Computed values

Compound	System	Method	Remark	Result
Si-doped wurtzite AlN with Si on 6.25% of cation sites and charge-compensating vacancies on 2.08% of cation sites	(0001) film at -1% biaxial strain, one quasi-random Al44Si3N48 cell	r2SCAN+rVV10	not checked against measurements	longitudinal sound speed along c at open circuit 11.32 km/s
appearance of H⁺ from gaseous SnHCl$_2$ under electron impact (co-products: SnCl$_2$ + 2 e⁻)	-	B2GP-PLYP-D3(BJ)//ωB97X-D3(BJ)	not checked against measurements	thermochemical threshold energy at 0 K 14.47 eV
Ru(0001) with one hcp-bound O atom per four top-layer Ru atoms (2×2 periodicity)	C atom (bonded to 3 H and C; one of 2 alike) of intact adsorbed acetone, coverage 0.99 per nm²	r2SCAN ΔSCF on r2SCAN+rVV10 geometries	not checked against measurements	core-level C 1s binding-energy shift (relative to C bonded to 3 H and C in gaseous acetone, after adding the adsorbate-free surface's work function) -0.93 eV; initial-state part of the C 1s shift (relative to C bonded to 3 H and C in gaseous acetone, after adding the adsorbate-free surface's work function) 1.35 eV; final-state (screening) part of the C 1s shift (relative to C bonded to 3 H and C in gaseous acetone, after adding the adsorbate-free surface's work function) -2.28 eV
layered hexagonal (held flat) Al0.67Sc0.33N with compensating vacancies on 2.08% of the cation sites and compensating vacancies on 2.08% of the N sites	stress-free, one quasi-random Al31Sc16N47 cell	HSE06 on r2SCAN+rVV10 geometries	not checked against measurements	highest filled level relative to the wurtzite phase's (aligned at the anions) 0.55 eV; lowest empty level relative to the wurtzite phase's (aligned at the anions) 0.20 eV
clean antimony-terminated germanium (001) surface, 2×1	reaction 2 Sb (top layer) → Sb2(g) + a dimer vacancy (desorption of a group V dimer) at the two atoms of one dimer (bare Sb and bare Sb), 2.56 nm² cell	r2SCAN+rVV10	not checked against measurements; for the first to leave a perfect terrace; no saddle was found	activation barrier 5.18 eV
aqueous conversion of [Ru(C3H2O4)2(H2O)2]⁻ (octahedral, doublet, ligand bound by 4 carboxyl O) to [Ru(C3H2O4)(C3H3O4)(OH)(H2O)2]⁻ (octahedral, doublet, ligand bound by 3 carboxyl O, protonated at carboxyl O)	balanced by liquid water; ligand, in any protonation state: malonate	LC-ωPBE-D3(BJ)/SMD//B3LYP-D4 with no outer waters	not checked against measurements	standard Gibbs energy change at 25 °C 32.0 kJ/mol
amorphous InGaZnO$_4$	Zn atom (bonded to 4 O; to 5 O without the defect; 3.46 Å from the defect) at an O vacancy (charge +2; the missing O was bonded to 2 In and 1 Zn; nearest metals In at 2.0 Å, In at 2.1 Å, Zn at 2.8 Å, Zn at 3.5 Å and Ga at 3.6 Å)	r2SCAN	such values missed their lab check; a learned potential made the glass; includes a lasting rearrangement of the glass	quadrupole coupling C_Q of ⁶⁷Zn -26.6 MHz; field-gradient asymmetry η 0.60
α-PbO$_2$-type (TiO$_2$)_8 cell with 7 Ti → Sn	one quasi-random cell, stress-free	PBEsol	the same calculation in r2SCAN+rVV10 missed its lab check; these methods wrongly put other TiO2 phases below rutile; the α-PbO2-type cell's phonons weren't tested	energy relative to the rutile phase 19.2 meV per formula unit
shorted MIM structure with rhodium-terminated RhAl(001) plates and a (001)-oriented P4mm KNbO$_3$ insulator	17 cation planes thick, ending in KO, CsCl-type RhAl strained to fit the film, abrupt single-domain model	r2SCAN+rVV10	not checked against measurements; the electrode is strained by up to 5.6%; carriers spilled into the film in r2SCAN+rVV10, so barriers and fields reflect a pinned band edge, not the interface	out-of-plane zero-field polarization of the structure in the film's middle 25.3 μC/cm²; electric displacement field in the film's middle 24.1 μC/cm²
alpha-tantalum	boron hopping between interstitial positions, path: the lowest for long-range travel	PBEsol	this method missed its lab check	lowest principal value of the saddle's elastic dipole less the ground state's orientation average (positive if it expands the crystal) -8.0 eV; middle principal value of the saddle's elastic dipole less the ground state's orientation average (positive if it expands the crystal) 4.2 eV; highest principal value of the saddle's elastic dipole less the ground state's orientation average (positive if it expands the crystal) 4.2 eV
polar orthorhombic (Pca21) Hf0.5Zr0.5O2 with Sn on 6.25% of the cation sites	(111) film at 0% biaxial strain, one quasi-random Hf15Zr15Sn2O64 cell	LDA	not checked against measurements	lattice constant a 5.202 Å; lattice constant b 4.994 Å; lattice constant c 5.014 Å
bare Ru(0001) versus methylated amorphous SiO2 (a model of SiOCH), with 2.8 Si-CH3 and 1.4 OH per nm²	initial uptake of bis(ethylcyclopentadienyl)ruthenium after the inhibitor butanal (100 Pa; a layer with a one-molecule gap in each cell wherever it stays), precursor at 10 Pa	transition-state theory on rev-vdW-DF2//r2SCAN+rVV10 (no better than guessing on published processes)	this method missed its lab check on sticking probabilities; first steps on ideal surfaces, not a film's selectivity; one patch of a glass that a learned potential made; the limits are for a further step that takes 1 s or no time; the slab may have a lower form; this approach missed its lab check on selectivity; uptake on Ru(0001) may be too high; uptake on SiOCH may be too high	lower limit of log10 of the uptake rate on Ru(0001) over that on SiOCH (150 °C) 19.0; upper limit of log10 of the uptake rate on Ru(0001) over that on SiOCH (150 °C) 22.0